DFT-LDA gives PtAs2O2 (R-3m) (remark: doubtful) an electronic density of states near the Fermi level (within about 0.2 eV) of 0.338 states/eV per atom. DFT-LDA predicts that V$_{2}$Al (I4/mmm) (remark: doubtful: it includes the strain energy of another functional's geometry) has a formation energy from the elements of -0.17 eV per atom.